r²SCAN predicts that Ti<sub>2</sub>Se<sub>3</sub> in R-3c has a mean atomic volume of 21 Å³/atom.

HSE06+D3(BJ) gives BiSbSeTe<sub>2</sub> in P2/m a mean atomic volume of 30 Å³/atom.

r2SCAN+SOC gives NbZn<sub>2</sub>Al<sub>3</sub> in P4/mmm a mean atomic volume of 16 Å³/atom.

MEAM (force field) gives B20 PtAl in P213 (+1.2% uniaxial strain along [111]) a mean atomic volume of 15 Å³/atom.

vdW-DF-C09 gives Ba<sub>2</sub>ZnO<sub>2</sub>ClBr in I4mm a mean atomic volume of 21 Å³/atom.

rVV10 gives GeSbTe<sub>3</sub> in R-3 a mean atomic volume of 34 Å³/atom.

LAK gives Ga<sub>3</sub>AlPAs<sub>3</sub> in Amm2 (ε<sub>biax</sub> = +0.75% in the (001) plane) a mean atomic volume of 23 Å³/atom.

GGA-PBEsol predicts that HgZnSTe in I212121 (+1.5% uniaxial strain along [001]) has a mean atomic volume of 26 Å³/atom.

r²SCAN predicts that Pb4Se2STe in Cm has a mean atomic volume of 30 Å³/atom.

GGA-PBEsol gives SrMgPO4F in C2/c a mean atomic volume of 12 Å³/atom.

PET-OMat-S+D3(BJ) (machine-learned potential) predicts that FeRuGa<sub>6</sub> in Pmn2<sub>1</sub> has a mean atomic volume of 17 Å³/atom.

r²SCAN predicts that WGeSi in P-62m has a mean atomic volume of 15 Å³/atom.

GGA-PBEsol gives Nb6Pt3CuNi2 in C2/m a mean atomic volume of 15 Å³/atom.

r²SCAN gives vacancy-ordered double perovskite Cs<sub>2</sub>HfBr<sub>6</sub> in Fm-3m a mean atomic volume of 37 Å³/atom.

PET-OMat-S (machine-learned potential) predicts that MgSc2SnN4 in I-42m has a mean atomic volume of 15 Å³/atom.

r²SCAN predicts that chalcopyrite ZnSnP<sub>2</sub> in I-42d (ε<sub>biax</sub> = +1.6% in the (100) plane) has a mean atomic volume of 23 Å³/atom.